Formula & Symmetry & Case & Method & Remark & ²⁷Al quadrupolar coupling constant [MHz] & Spin-up minus spin-down electron count in the atom's Voronoi cell [electrons] \\
\hline
alpha-Al2O3 & R-3c & interstitial Co, charge 0, spin 1/2, about C1 symmetry, nucleus: Al with 5 O at 1.81 to 2.22 Å and 1 Co at 2.07 Å, 2.07 Å from the atom with the most spin & PBEsol on HSE06 geometries & this charge is never the stable one & -17.5 & -0.039 \\
aluminum nitride (AlN) & - & nickel replacing aluminum, charge -1, spin 1, about Cs symmetry, nucleus: Al with 4 N at 1.83 to 1.91 Å, 3.13 Å from the atom with the most spin, mean of 2 alike & DD-PBE0 on HSE06 geometries & - & -5.02 & 0.000 \\